Calculated properties

When single-layer BiOBr in contact with Bi(01-12) is calculated with r²SCAN+rVV10 with HSE06 band edges (remark: this method failed a lab check: a barrier's change between two contacts, against spectra), the n-SBH is -0.268 eV and the p-SBH is 3.38 eV.